First-principles data

amorphous In-Ga-O with In:Ga = 2:1, In atom (bonded to 5 O; to 6 O without the defect; 2.34 Å from the defect) at an O vacancy (charge +2; the missing O was bonded to 3 In; nearest metals In at 2.2 Å, In at 2.3 Å, In at 2.5 Å, In at 3.4 Å and In at 3.4 Å) | LAK on r2SCAN geometries (remark: such values missed their lab check, which had only other elements; a learned potential made the glass) | ¹¹⁵In NMR quadrupolar coupling parameter C_Q 79 MHz